{"formula": "melilite-type FeBa2Ge2O7", "xc": "PBE+U", "magnetization M [Bohr magnetons per atom]": 0.00}
{"formula": "VNa2Cs2O4", "sg": "C2/m", "xc": "r2SCAN", "magnetization M [Bohr magnetons per atom]": 0.11}